Calculations on the reaction IrCp(CO)2* → IrCp(CO)* + CO* on Ir(111) precovered with 3.7 NH per nm² (1.61 nm² cell) with harmonic transition-state theory on optB88-vdW//rev-vdW-DF2 (remark: the same calculation in rev-vdW-DF2 missed its lab check on clean surfaces' barriers; an adsorbate's ring lies on the surface, and has nearly left its metal; the layer has a lower arrangement that the search missed; the search may have missed a lower arrangement of the layer; may be too fast, as any rise to the separated fragments isn't counted) yield a log10 kf(200 °C) in s⁻¹ of 8.1, a log10 kf(300 °C) in s⁻¹ of 9.0 and a log10 kf(400 °C) in s⁻¹ of 9.6. Calculations on interstitial oxygen near the interface between amorphous HfO2 and the underlying amorphous InGaZnO4 (0.7 Å into the amorphous InGaZnO4 from interface 1, bonded to 1 In + 1 O at charge +1, bonded to 1 Ga + 1 In + 1 Zn at charge -2) with HSE06 (remark: one site in one model; includes a wider rearrangement of the stack; the defect moves or rebonds away from this site; not converged with the cell's size; its depth differs with its charge; this method missed its lab check) yield a Hubbard U of the defect level, U_eff, with q = -1 as the middle charge state of -0.88 eV. Calculations on the chlorine-arsenic pair (ClC–AsSi) in 4H-SiC (on the hexagonal site of C and the hexagonal site of Si, net spin 0 μB at charge 0 and 1 μB at charge -1) with r2SCAN + one-dimensional multiphonon theory with HSE06 coupling (remark: a lower electronic state was found; depends on the cell's size; one charge would lose its carrier to a band; such values missed their lab check badly, and real capture can be far faster) yield a direct MPE electron capture cross section at room temperature (initial charge 0) of 1.2e-17 cm². With r2SCAN, we obtain for substitutional Zn on the Ga site at a pure-screw threading dislocation (b = c) in GaN in P63mc (Burgers vector [0001], line along [0001], lowest core structure found, one defect per 10.4 Å of line) (remark: this method missed its lab check in Si) a binding energy to the dislocation (positive = attractive) at a Fermi level 1.02 eV above the VBM of 1.39 eV and a binding energy to the dislocation (positive = attractive) at a Fermi level 2.25 eV above the VBM of 0.70 eV. Calculations on the etch reaction ZnCl2(s) + SMe2(g) → ZnCl2(SMe2)(g) of ZnCl2 bulk phase in Pna21 with ωB97M-V//r2SCAN+rVV10 (remark: only r2SCAN+rVV10 has a lab check's verdict) yield an overall ΔE per removed atom of 0.79 eV. Calculations on (Mg, Nb) co-doped monoclinic HfO2 (P21/c) with 6.25% Mg and 12.5% Nb on the cation sites (stress-free, one quasi-random Hf26Nb4Mg2O64 cell) with r2SCAN yield a one third of the trace of the static dielectric tensor at fixed strain of 19.1, a smallest principal value of εr^S (static) of 15.7, an intermediate principal value of the clamped static dielectric tensor of 19.9 and a largest eigenvalue of the static dielectric tensor at fixed strain of 21.9. Calculations on an O atom (neighbours In at 2.01 Å (which has 5 O), In at 2.08 Å (5 O), In at 2.59 Å (6 O)) in low-density a-InGaZnO4 model with ρ = 5.53 g·cm⁻³ (defect-free, quenched sample 4, 1 eV broadening, energy scale calibrated to ZnO's measured peak) with r2SCAN with half a core hole (remark: not checked against measurements; a learned potential made the glass) yield an O K-edge absorption cross section at the 1st of 4 peaks of 1.00 Mb, a σ_abs at O K-edge peak 2 of 4 of 0.69 Mb, an O K-edge absorption cross section at the 3rd of 4 peaks of 0.82 Mb and a peak absorption cross section σ_peak at the oxygen K edge (4th peak out of 4) of 0.48 Mb. Calculations on a Hf atom (in C4H12HfN2; bonded to 2 N, and to 4 O of the surface) of the adsorbed product of the step O-H* + O-Hf(NMe2)3* → (O)2Hf(NMe2)2* + HNMe2 (earlier: Hf(NMe2)4 binds at O-H and loses NMe2 as HNMe2) on hydroxylated monoclinic ZrO2(-111), with 4.5 bridging OH per nm² (coverage 0.75 per nm²) with PBEsol ΔSCF on r2SCAN+rVV10 geometries (remark: not checked against measurements; the product may have lower forms; less sure for a transition metal in a compound) yield a Hf 4f7/2 CLS (reference: Hf bonded to 4 N in gas-phase TDMAHf) of -0.25 eV. With r2SCAN on HSE06 geometries, we obtain for the yttrium-silicon pair (YHf–SiHf) in m-HfO2 (charge 0, spin 1/2, about C1 symmetry, nucleus: Hf with 7 O at 2.05 to 2.23 Å, 2.16 Å from the atom with the most spin) (remark: a lower, rearranged state exists; the isotropic part lacks core polarization) an isotropic component of the ¹⁷⁷Hf hyperfine tensor of -9.91 MHz and a ¹⁷⁷Hf anisotropic hyperfine parameter b (A∥ = a + 2b) of -0.48 MHz. Calculations on substitutional tungsten on the iridium site (WIr) in IrSi in Pnma with optB86b-vdW on r2SCAN geometries (remark: not checked against measurements) yield a solution energy of W relative to bulk W and bulk Ir of 1.62 eV. Calculations on the Si-N cleavage reaction in the SiN_x wet etch by aqueous HF (model cluster Si(NH2)3-NH2) (1 further explicit water, etchant at 1 mol/L, an alternative to the lowest path found, associative path) with DLPNO-CCSD(T)/CBS//B3LYP-D4 plus ωB97M-V/SMD solvation (remark: this method missed its lab check; ωB97M-V's Si-N barriers are far below those from measured etch rates) yield an overall free-energy barrier ΔG‡ (25 °C, largest climb from the reactants or any earlier minimum) of 23.2 kJ mol⁻¹. With r2SCAN, we obtain for a Zn atom (bonded to 4 O; 3.71 Å from the defect) at interstitial H (charge -1; as H on metal; nearest metals Ga at 1.6 Å, Ga at 1.6 Å, Ga at 2.5 Å, Ga at 3.1 Å and Ga at 3.3 Å) in a-In–Ga–Zn–O with cation ratio In:Ga:Zn = 1:4:1 (remark: not checked against measurements; a learned potential made the glass; usually not the lowest form at this charge; includes a lasting rearrangement of the glass; without the cell's charged background, about 0.2 eV higher per unit of positive charge; with the core hole its sign may differ) an initial-state chemical shift of the Zn 1s binding energy from its mean in the defect-free film of 0.34 eV and an initial-state zinc 1s core-electron binding energy minus that of the same atom without the defect of 0.06 eV. Calculations on CrO2Cl2 + CH3 → CrO2Cl + CH3Cl (abstraction, gas phase) with r2SCAN-D4//ωB97X-D3(BJ) (remark: the same calculation in ωB97M-V missed its lab check on activation energies; the saddle lies below the separated products) yield an activation enthalpy at 298 K relative to the separated reactants on the doublet surface of -12.3 kJ mol⁻¹. With harmonic transition-state theory on rev-vdW-DF2, we obtain for the reaction CH3CH2I* → C2H5* + I* on Ru(0001) precovered with 2.5 acac per nm² (1.59 nm² cell, acac: acetylacetonate) (remark: this method missed its lab check on clean surfaces' barriers; any barrier to entering the layer is left out) a log10 of the reactive sticking coefficient at 300 °C, neglecting site blocking by the layer of 0.0. With RPBE//r2SCAN+rVV10, we obtain for the etch step CF3I(g) → CF3 (near the surface, with no covalent bond to it) + I (on 2 Ni) (CF3I breaking its C-I bond) on clean NiO(100) (1.38 nm² cell) (remark: not checked against measurements; a structure isn't fully relaxed; no Hubbard U) an intrinsic activation energy (relative to the adsorbed reactant) of 0.90 eV, an ETS − E_separated reactants of 1.16 eV and an overall activation energy, taken as the largest climb from any state to a later one of 1.19 eV. With DD-PBE0 on HSE06 geometries, we obtain for the titanium-lithium pair (TiGa–LiGa) in monoclinic Ga2O3 (charge 0, spin 1/2, on the Ga site with 4 O at a mean 1.84 Å and the Ga site with 6 O at a mean 2.00 Å, about C1 symmetry, nucleus: Ti with 6 O at 1.75 to 2.21 Å, part of the defect, 4.52 Å from the atom with the most spin) (remark: transition-metal guests' couplings missed their lab check) a ⁴⁷Ti isotropic hyperfine coupling constant of -0.13 MHz and a ⁴⁷Ti anisotropic hyperfine coupling b (A∥ = a + 2b) of -0.05 MHz. With r2SCAN, we obtain for an O atom (of a hydroxyl; neighbours Zn at 2.08 Å (which has 4 O), Zn at 2.08 Å (4 O), In at 2.17 Å (6 O); H at 0.987 Å; 0.99 Å from the defect) at interstitial H (charge +1; as a hydroxyl; nearest metals Zn at 2.5 Å, Zn at 2.5 Å, In at 2.6 Å, In at 2.7 Å and In at 2.8 Å) in amorphous In-Ga-Zn oxide (In:Ga:Zn = 1:3:2) (remark: not checked against measurements; a learned potential made the glass; without the cell's charged background, about 0.2 eV higher per unit of positive charge; with the core hole its sign may differ) an initial-state chemical shift of the O 1s binding energy from its mean in the defect-free film of 1.23 eV and an initial-state oxygen 1s core-electron binding energy minus that of the same atom without the defect of 1.88 eV. With HSE06 on r2SCAN+rVV10 geometries, we obtain for 2H-MoSe2 (P63/mmc) containing 2.0×10²¹ cm⁻³ substitutional Sb_Se defects (6.25% of Se sites) (bulk layered crystal, periodic array of neutral dopants, at the undoped r2SCAN+rVV10 lattice, no spin-orbit coupling) (remark: this method missed its lab check) a m_opt (pristine host, rigid-band model, equal hole density) of 0.971 mₑ and an unscreened plasmon energy of the undoped host at matched hole density in the rigid-band approximation (RBA) of 1.69 eV. With r2SCAN, we obtain for a near-interface O vacancy with incorporated H in the SiO2/Si(001) stack (1.1 Å into the amorphous SiO2 from interface 1) (remark: one site in one model; not checked against measurements) a reaction energy ΔE for passivation with a reservoir of H2 molecules (Fermi level in the middle of the silicon band gap, negative when exothermic) of 0.60 eV. With PBEsol ΔSCF on HSE06 geometries, we obtain for an Al atom (bonded to 4 N at 1.85 to 1.95 Å; 4.3 Å from the defect's centre; 1.3 Å into the Al0.25Ga0.75N from the interface at the N face (000-1) of Al0.25Ga0.75N) at interstitial H (charge +1; 5.1 Å into the Al0.25Ga0.75N from the interface at the N face (000-1) of Al0.25Ga0.75N) in a stack of Si3N4/Al0.25Ga0.75N stack with interfaces on the polar Al0.25Ga0.75N faces (remark: atoms' shifts narrowly missed their lab check; one small model of the interface; the frozen core made Al's shifts 12% off in test molecules) a XPS binding-energy shift of Al 2p from the same atom's defect-free value of 0.81 eV, a contribution of initial-state effects to the aluminum 2p XPS shift compared with the same atom without the defect of 0.81 eV and an Al 2p chemical shift due to final-state effects, relative to the same atom in the defect-free system of 0.00 eV. With r2SCAN+rVV10 on rescaled r2SCAN geometries, we obtain for migration of the carbon interstitial in TiAlN2 in I41/amd (at rest C takes a site of N and pushes that atom out) (remark: not checked against measurements; by separate channels that join only at a higher energy) a migration energy Em within the (001) plane excluding ZPE of 1.98 eV and an Em in the (001) plane (incl. r2SCAN ZPE) of 1.92 eV. Calculations on a lone Ag adatom on stepped Ti(0001) at the B step (triangular microfacet) with transition-state theory on PBEsol (remark: the same calculation in r2SCAN+rVV10 missed its lab check on barriers) yield a step-down hop rate per path at 25 °C of 0.19 s⁻¹, a step-down hop rate per path at 100 °C of 65 s⁻¹, a step-down hop rate per path at 250 °C of 50000 s⁻¹ and a step-down hop rate per path at 400 °C of 2e+06 s⁻¹. With r2SCAN, we obtain for an In atom (bonded to 5 O; 3.35 Å from the defect) at an O vacancy holding two H (charge +2; as one H on metal and a hydroxyl; the missing O was bonded to 2 In and 1 Zn; nearest metals Zn at 1.8 Å, In at 2.2 Å, In at 2.5 Å, In at 3.4 Å and In at 3.4 Å) in amorphous In-Zn oxide (In:Zn = 5:1) (remark: such values missed their lab check, which had only other elements; a learned potential made the glass) a ¹¹⁵In NMR quadrupolar coupling parameter C_Q of 310 MHz and a ηQ of 0.11. With LDA, we obtain for polar orthorhombic HfO2 (space group Pca2_1) with 6.25% of the cations replaced by Y and 6.25% by Ta ((001) film at +2% biaxial strain, one quasi-random Hf28Y2Ta2O64 cell, uniform polarization reversal with the polar and spacer layers swapping roles) (remark: the same calculation in r2SCAN+rVV10 missed its lab check; real films switch at far lower fields) an intrinsic switching field from the maximum slope of the energy path, forward of 23.6 MV/cm and an Ec,int from the path's maximum slope, backward direction of 29.2 MV/cm.